First-principles data

Crystal & Symmetry & System & Theory & Remark & Result \\
\hline
(001)-oriented Ba2PtZn3 surface & #69 & outermost layer a half layer of Ba, subsurface 2 Zn & r2SCAN meta-GGA & - & work function 2.00 eV \\
Ga4AlSb5 & R3m & O on Sb's site, site 3a at 0 0 0.85 & r2SCAN+rVV10 with HSE06 band edges & - & transition level above valence band (+1/-1) 0.26 eV; transition level below conduction band (+1/-1) 0.71 eV \\
CaCN2 (calcium cyanamide) & #166 & V_{Ca} center, growth conditions most conducive to defect formation & r2SCAN with HSE06 band edges & - & formation energy with Fermi level at valence band top (charge +2) 7.32 eV; formation energy with Fermi level at valence band top (charge 0) 6.44 eV; formation energy with Fermi level at valence band top (charge -1) 6.76 eV; formation energy with Fermi level at valence band top (charge -2) 8.21 eV \\
La3AgSiS7 & P63 & Si on S's site, site 6c at 0.09 0.26 0.52, in the growth that favours it most & r2SCAN with HSE06 band edges & further charges may be stable & formation energy with Fermi level at valence band top (charge -2) 7.65 eV \\
Al4B2CoO10 & #14 & - & r2SCAN+U & - & computed band gap 3.52 eV \\
(31-1)-oriented Mn2O8Sn3 surface & #12 & outermost layer O, subsurface SnO2 & r2SCAN+U & - & moment within spheres of topmost atoms (Mn) 4.11 μB \\
(100)-oriented CSc6Sn2 surface & #225 & outermost layer Sc4C, subsurface Sc2Sn2 & r2SCAN meta-GGA & - & work function 3.51 eV \\
(10-11)-oriented skutterudite Co2Ge3S3 surface & - & outermost layer Ge2S2, subsurface GeS2 & r2SCAN meta-GGA & - & work function 5.00 eV \\
(110)-oriented Ga2GeTe surface & #122 & outermost layer Ga, subsurface GeTe & r2SCAN+rVV10 & - & surface energy 0.73 J/m2 \\
(10-11)-oriented Nb7Ni6 mu phase surface & - & outermost layer Nb, subsurface 2 Ni and, on the other side, outermost layer Nb, subsurface Ni & r2SCAN meta-GGA & - & mean surface energy 2.59 J/m²; mean tensile surface stress averaged over directions 3.3 N/m \\
rhombohedral LaAlO3 & R-3c & Mg on Al's site next to Si on Al's site & HSE06 hybrid DFT & - & binding energy (positive if they attract) (between neutral defects) 5.33 eV \\
As2Se2Te & #12 & V_{As} center, site multiplicity 4, Wyckoff letter i, coordinates 0.12, 0, 0.43 & r2SCAN+rVV10 with HSE06 band edges & The perfect crystal gains by a distortion that a defect or a carrier set off in another calculation, so it is probably unstable at 0 K, and these numbers are for the undistorted form; From another starting structure this defect rearranged the whole cell, so a lower form exists, its energies are upper limits, and its levels may be wrong & zero phonon line (hole capture at charge 0) 0.75 eV; relaxation energy (hole capture at charge 0) 0.56 eV; mean phonon energy (hole capture at charge 0) 8 meV; lower bound on the Huang Rhys factor (hole capture at charge 0) 74.1; classical barrier to nonradiative capture (hole capture at charge 0) 0.02 eV \\